First-principles data

compound  symmetry  system  functional  result
HfNb2CN2  #44  ε_[010] = +2.4%, uniaxial  DFT-PBE  electronic DOS in a window of about ±0.2 eV centered on the Fermi energy 0.335 states/eV per atom
ordered Sn0.25Si0.75  #160  same cell size and shape as GeSi3  PBE+SOC  electronic DOS in a window of about ±0.2 eV centered on the Fermi energy 0.078 states/eV per atom
NiAl  #166  -  DFT-PBEsol  electronic DOS in a window of about ±0.2 eV centered on the Fermi energy 0.403 states/eV per atom; ⟨v_F⟩ 6.307 10⁵ m/s
ordered Sn0.5Ge1.5Pb  #119  +0.75% (001) biaxial strain  r2SCAN+D3(BJ)  electronic DOS in a window of about ±0.2 eV centered on the Fermi energy 0.127 states/eV per atom
Ti3Nb2C2N3  #44  -0.75% (001) biaxial strain  DFT (LDA)  electronic DOS in a window of about ±0.2 eV centered on the Fermi energy 0.409 states/eV per atom
VMoSiN  R3m  at 1.5 GPa  DFT-PBE  electronic DOS in a window of about ±0.2 eV centered on the Fermi energy 0.700 states/eV per atom; ⟨v_F⟩ 3.205 10⁵ m/s
Hf2ZrTi2N5  R-3m  -0.75% uniaxial strain along [0001]  DFT-PBE  electronic DOS in a window of about ±0.2 eV centered on the Fermi energy 0.392 states/eV per atom; strain energy per atom 0.689 meV per atom; uniaxial stress (tension positive) -2.531 GPa
TiMoRh3Co3  #99  +1.6% (001) biaxial strain  DFT-PBEsol  electronic DOS in a window of about ±0.2 eV centered on the Fermi energy 0.861 states/eV per atom; strain energy per atom 8.207 meV per atom; average in-plane normal stress (+ tensile, − compressive) 6.302 GPa
VSSe  -  sheet  DFT-PBE  electronic DOS in a window of about ±0.2 eV centered on the Fermi energy 0.387 states/eV per atom; spin polarization near E_F -11.24 %; maximum local spin moment 0.726 μ_B
VMnP  #129  +2% (110) biaxial strain  DFT-PBE  electronic DOS in a window of about ±0.2 eV centered on the Fermi energy 0.801 states/eV per atom; spin polarization near E_F -27.47 %; maximum local spin moment 1.596 μ_B; strain energy per atom 13.37 meV per atom; average in-plane normal stress (+ tensile, − compressive) 8.467 GPa
CuPd5P2As2  #42  (010) in-plane biaxial strain of +2.4%, no out-of-plane cell relaxation  DFT-PBEsol  electronic DOS in a window of about ±0.2 eV centered on the Fermi energy 0.641 states/eV per atom; strain energy per atom 14.96 meV per atom; average in-plane normal stress (+ tensile, − compressive) 5.416 GPa
CuIn  #221  -  DFT-PBE  electronic DOS in a window of about ±0.2 eV centered on the Fermi energy 0.407 states/eV per atom; ⟨v_F⟩ 10.68 10⁵ m/s